Calculated properties

With r2SCAN, we obtain for IrNiCoCu (P3m1) a density of electronic states g(E) within roughly 0.2 eV on either side of the Fermi level of 0.755 states/eV per atom, a mean magnitude of the group velocity on the Fermi surface of 3.947 10⁵ m/s, a spin polarization near the Fermi level of -51.51 % and a maximum local spin moment of 2.048 μB.